Computed values

Formula, Symmetry, System, Functional, Remark, Result
Ir, Fm-3m, Pt on Ir's site at the intrinsic stacking fault on (111), PBEsol on r2SCAN geometries, not checked against measurements, "segregation energy (on the site nearest the fault plane, negative if bound) -0.029 eV"
the reaction cyclo[C(CH2CH3)(O)CHCHCHCH]* + O* → cyclo[C(CH2CH3)(O)CCHCHCH]* + OH* on Ru(10-15), -, -, r2SCAN+rVV10//rev-vdW-DF2, the same calculation in rev-vdW-DF2 missed its lab check, activation barrier from the separately adsorbed reactants 1.59 eV
gaseous GaMe2(NH3), -, name: amminedimethylgallium, CCSD(T)//ωB97X-D3(BJ), not checked against measurements, vertical ionization energy 6.01 eV; adiabatic ionization energy 4.93 eV; vertical electron affinity 0.30 eV; adiabatic electron affinity (the anion is in loosely held pieces) 0.68 eV; anion vertical detachment energy (the anion is in loosely held pieces) 1.55 eV
an O vacancy in a stack of monoclinic HfO2(010) between Pt(111) electrodes, -, "4.5 Å from the electrode's outer plane at interface 2, in the monoclinic HfO2, at a site bonded to 3 Hf, 9.4×10¹³ per cm²", LAK, one site in one model; includes a wider rearrangement of the stack; run without spin; not checked against measurements, formation energy at the electrode's Fermi level (against O2 molecules) 4.53 eV; scavenging energy to move this site's O into the electrode (negative if favourable) (between the electrode's inner atoms) 5.80 eV; energy to move this site's O to the nearer interface (negative if favourable) 2.05 eV
gaseous MoCl4(PMe3)2, -, name: tetrachlorobis(trimethylphosphine)molybdenum, ωB97M-V//ωB97X-D3(BJ), not checked against measurements; far from the other functionals, vertical ionization energy 7.98 eV
oxygen vacancy (V_O) in amorphous indium gallium zinc oxide with In:Ga:Zn = 3:1:1, -, "average over 6 sites, each O site surrounded by 2 In + 2 Zn", HSE, "a learned potential made the glass; probably too shallow; leaves out levels buried in the valence band; some of its traps are shallow in r2SCAN, and may ionise in a larger cell", filled Kohn-Sham defect level relative to the conduction band minimum (charge 0) -0.88 eV
the gas-phase ion-pair formation e⁻ + MoClBr2 → MoBr2⁺ + Cl⁻ + e⁻, -, -, CCSD(T)//ωB97X-D3(BJ), not checked against measurements, thermochemical threshold energy at 0 K 8.80 eV
"SiO₂(101) (α-cristobalite, single SiOH: 4.9 nm⁻²)", -, "C atom (in C8H24N4Ta; bonded to 3 H and N; one of 8 alike) of the adsorbed product of the step O-H* + Ta(NMe2)5 → O-Ta(NMe2)4* + HNMe2, adsorbed at an areal density of 0.61/nm²", HSE06 ΔSCF on r2SCAN+rVV10 geometries, "its lab check passed, but had no case like this; the product may have lower forms", "core-level C 1s binding energy (from the vacuum level of the adsorbate-free surface, calibrated to one measured line) 291.13 eV"
bare Si₀.₅Ge₀.₅(100) in the p(2×2) buckled-dimer reconstruction, -, "C atom (in C2H5; bonded to 2 H and C, and to Si of the surface) of reacted AlEt3 (split into C4H10Al (on Ge) and C2H5 (on Si)), adsorbed at an areal density of 0.82/nm²", HSE06 ΔSCF on r2SCAN+rVV10 geometries, "its lab check passed, but had no case like this; one random arrangement of the alloy; other products may be lower", "core-level C 1s binding energy (from the vacuum level of the adsorbate-free surface, calibrated to one measured line) 288.81 eV"
aqueous cleavage of the Si-H bond of Si(OSiH3)(SiH3)(OH)-H (a cluster model of silicon with oxygen) by OH⁻, -, "extra explicit waters: 3, etchant: 1 M, mechanism: associative", r2SCAN-D4/SMD//B3LYP-D4, this method missed its lab check, "Gibbs energy of the reactant complex relative to the separated reactants (25 °C) -18.4 kJ/mol; Gibbs energy of the first transition state relative to the separated reactants (Si-O forms and 2 H transfers, 25 °C) 21.9 kJ/mol; Gibbs energy of the first intermediate relative to the separated reactants (adduct, 25 °C) 0.6 kJ/mol; Gibbs energy of the second transition state relative to the separated reactants (Si-H breaks, 25 °C) 16.4 kJ/mol; Gibbs energy of the second intermediate relative to the separated reactants (with the bond broken and a new group on the center, 25 °C) -3.5 kJ/mol; Gibbs energy of the product complex relative to the separated reactants (25 °C) -110.3 kJ/mol"
O-vacancy defect near the interface of an amorphous Al₂O₃ film on amorphous InGaZnO₄, -, "0.4 Å into the amorphous Al2O3 from interface 2, total charge +1, reaction: H in the O vacancy → the vacancy + H on a nearby anion", r2SCAN + transition-state theory with a kT/h prefactor, one path at one site in one model; the products have a lower arrangement; not checked against measurements, log10 of the zero-point-corrected reverse rate per second (at 125 °C) 8.5; log10 of the zero-point-corrected reverse rate per second (at 400 °C) 10.5
wurtzite CdS, "P6₃mc, hexagonal", Fe at an interstitial site (Feᵢ), DD-RSH-CAM, -, "distance from the Fe atom to its nearest neighbour, S (charge +2) 2.54 Å; distance from the Fe atom to its nearest neighbour, S (charge +1) 2.30 Å"
asymmetric 45.0° grain boundary (4 -4 1)/(-1 -14 10) (Σ99) in fcc Cu, -, -, r²SCAN, -, excess volume per area 0.28 Å; shortest Cu-Cu distance 2.26 Å
"P42/nmc-phase ZrO₂ with 12.5% Gd and 6.25% Si cation substitution, compensated by vacancies on 3.12% of the O sites", -, "σ = 0, single SQS configuration, Zr₂₆Gd₄Si₂O₆₂", r2SCAN+rVV10, "the tetragonal cell is distorted, and is tetragonal only on average", volume per cation site 33.92 Å³
the reaction CHC(C)O* → CCO* + CH* on Rh(211), -, -, RPBE//rev-vdW-DF2, not checked against measurements, reaction energy (each species adsorbed separately) -0.28 eV
polar orthorhombic ZrO₂ (space group 29) with cation-site Sr at 3.12% and compensating O vacancies on 1.56% of the O sublattice, -, "Zr₃₁SrO₆₃ SQS supercell, one configuration, matched to the polar phase's (111) plane at -2% biaxial strain, own lowest-energy orientation", HSE06 on r2SCAN+rVV10 geometries, not checked against measurements, calculated band gap (counting any defect levels) 5.10 eV